[harmonic transition-state theory on rev-vdW-DF2] surface reaction Mo(CO)(NO)_ads → Mo(CO)_ads + NO_ads over Mo(110) (remark: this method missed its lab check on barriers; the saddle has no imaginary mode on a rigid slab; an earlier saddle may be higher): log10 of the rate constant of the forward reaction in s⁻¹ at 200 °C = 4.7, log10 of the rate constant of the forward reaction in s⁻¹ at 300 °C = 6.1, log10 of the rate constant of the forward reaction in s⁻¹ at 400 °C = 7.0, log10 of the reverse rate constant in s⁻¹ at 300 °C, per site at unit coverages = 10.1
[harmonic transition-state theory on r²SCAN+rVV10//rev-vdW-DF2] reaction Ru(cod)(CO)3* → Ru(cyclo[CCH2CH2CHCHCH2CH2CH])(CO)3* + H* on Ru(0001), cod: 1,5-cyclooctadiene (remark: the same calculation in rev-vdW-DF2 missed its lab check on barriers; a ligand is bound by another atom than usual): log10 of the rate constant of the forward reaction in s⁻¹ at 200 °C = 10.8, log10 of the rate constant of the forward reaction in s⁻¹ at 300 °C = 11.1, log10 of the rate constant of the forward reaction in s⁻¹ at 400 °C = 11.4, log10 of the reverse rate constant in s⁻¹ at 300 °C, per site at unit coverages = 3.9
[harmonic transition-state theory on rev-vdW-DF2] reaction SiH2N(C(CH3)(NCH(CH3)2))(CH(CH3)2)* → iPr-amd* + SiH2* on Ni/Si-terminated NiSi(010) (axes b < a < c), iPr-amd: N,N'-diisopropylacetamidinate (remark: this method missed its lab check on barriers): log10 of the rate constant of the forward reaction in s⁻¹ at 200 °C = 4.9, log10 of the rate constant of the forward reaction in s⁻¹ at 300 °C = 6.3, log10 of the rate constant of the forward reaction in s⁻¹ at 400 °C = 7.2, log10 of the reverse rate constant in s⁻¹ at 300 °C, per site at unit coverages = 0.8
[harmonic transition-state theory on r²SCAN+rVV10//rev-vdW-DF2] reaction Rh(Me-amd)(CO)2* → Rh(CH3NC(CH3)NCH2)(CO)2* + H* on Rh(111), Me-amd: N,N'-dimethylacetamidinate (remark: the same calculation in rev-vdW-DF2 missed its lab check on barriers; the slab's lower magnetic state isn't used): log10 of the rate constant of the forward reaction in s⁻¹ at 200 °C = 6.7, log10 of the rate constant of the forward reaction in s⁻¹ at 300 °C = 8.0, log10 of the rate constant of the forward reaction in s⁻¹ at 400 °C = 8.9, log10 of the reactive sticking coefficient at 300 °C = 0.0
[harmonic transition-state theory on r²SCAN+rVV10//rev-vdW-DF2] RuO(OH)* + H* -> RuO* + H₂O* step on the Al-terminated RuAl(100) slab (remark: the same calculation in rev-vdW-DF2 missed its lab check on barriers; a lower path, on which other bonds change too, may exist; only an estimate, as no saddle converged): log10 k_fwd (s⁻¹ per site, unit coverages) at 200 °C = -0.2, log10 k_fwd (s⁻¹ per site, unit coverages) at 300 °C = 2.1, log10 k_fwd (s⁻¹ per site, unit coverages) at 400 °C = 3.8
[harmonic transition-state theory on rev-vdW-DF2] the reaction TiNF3* → TiF3* + N* on N/Ti-terminated TiN(100) (remark: this method missed its lab check on barriers; the saddle has no imaginary mode on a rigid slab): log10 of the rate constant of the forward reaction in s⁻¹ at 200 °C = -13.6, log10 of the rate constant of the forward reaction in s⁻¹ at 300 °C = -8.7, log10 of the rate constant of the forward reaction in s⁻¹ at 400 °C = -5.3, log10 of the reverse rate constant in s⁻¹ at 300 °C, per site at unit coverages = 13.1
[harmonic transition-state theory on optB88-vdW//rev-vdW-DF2] dissociation of adsorbed cyclo[C(CH₂CH₃)CH₂CH₂CH₂CH₂] into cyclo[C(CH₂CH₃)CH₂CH₂CH₂CH]* and H* on Al/Ir-terminated IrAl(110) (remark: the same calculation in rev-vdW-DF2 missed its lab check on barriers): log10 of the rate constant of the forward reaction in s⁻¹ at 200 °C = 7.6, log10 of the rate constant of the forward reaction in s⁻¹ at 300 °C = 8.6, log10 of the rate constant of the forward reaction in s⁻¹ at 400 °C = 9.3, log10 of the reverse rate constant in s⁻¹ at 300 °C, per site at unit coverages = 1.0
[harmonic transition-state theory on r²SCAN+rVV10//rev-vdW-DF2] decomposition of surface-bound NBN to surface-bound BN and nitrogen adatom on Ir(111) (remark: the same calculation in rev-vdW-DF2 missed its lab check on barriers): log10 of the rate constant of the forward reaction in s⁻¹ at 200 °C = 2.9, log10 of the rate constant of the forward reaction in s⁻¹ at 300 °C = 4.6, log10 of the rate constant of the forward reaction in s⁻¹ at 400 °C = 5.8, log10 of the reverse rate constant in s⁻¹ at 300 °C, per site at unit coverages = -0.8
[harmonic transition-state theory on rev-vdW-DF2] the reaction Mo((CH3)3CN)2* → Mo((CH3)3CN)* + (CH3)3CN* on Si-terminated hexagonal MoSi2(10-11) (remark: this method missed its lab check on barriers): log10 of the rate constant of the forward reaction in s⁻¹ at 200 °C = 6.5, log10 of the rate constant of the forward reaction in s⁻¹ at 300 °C = 7.7, log10 of the rate constant of the forward reaction in s⁻¹ at 400 °C = 8.5, log10 of the reverse rate constant in s⁻¹ at 300 °C, per site at unit coverages = 3.5
[harmonic transition-state theory on optB88-vdW//rev-vdW-DF2] SiCl₂OCH(CH₃)₂_ad → SiClOCH(CH₃)₂_ad + Cl_ad on TiSi₂(021) (C49 phase, Si termination, axes b > c > a) (remark: the same calculation in rev-vdW-DF2 missed its lab check on barriers; the barrier may be too low, as DFT didn't follow the whole path): log10 of the rate constant of the forward reaction in s⁻¹ at 200 °C = 8.6, log10 of the rate constant of the forward reaction in s⁻¹ at 300 °C = 9.3, log10 of the rate constant of the forward reaction in s⁻¹ at 400 °C = 9.9, log10 of the reverse rate constant in s⁻¹ at 300 °C, per site at unit coverages = 5.9
[harmonic transition-state theory on rev-vdW-DF2] reaction Al(C2H5)2(dmap)* → Al(C2H5)(dmap)* + C2H5* on Al-terminated θ-CuAl2(001), dmap: 1-dimethylamino-2-propoxide (remark: this method missed its lab check on barriers; the barrier may be far too high, as the path may not begin at the reactant's lowest pose): log10 of the rate constant of the forward reaction in s⁻¹ at 200 °C = 2.7, log10 of the rate constant of the forward reaction in s⁻¹ at 300 °C = 4.5, log10 of the rate constant of the forward reaction in s⁻¹ at 400 °C = 5.7, log10 of the reverse rate constant in s⁻¹ at 300 °C, per site at unit coverages = 2.4, log10 of the reactive sticking coefficient at 300 °C = -0.1